Computed values

crystal	space group	method	long-time d-shell moment in the paramagnet (maximum over sites) [μ_B]	max. d-shell μ_inst [μ_B]	quasiparticle mass enhancement
Cd1 Mg1 Rh8 Sn2 Zn4	No. 139	PBEsol+DMFT	0.062	1.077	1.142